adsorbed AlCl on Al-terminated NiAl(100); r2SCAN+rVV10//rev-vdW-DF2 (remark: the same calculation in rev-vdW-DF2 missed its lab check on binding energies); harmonic free energy of adsorption at 10 Pa (200 °C): -1.89 eV; harmonic free energy of adsorption at 10 Pa (300 °C): -1.65 eV; harmonic free energy of adsorption at 10 Pa (400 °C): -1.42 eV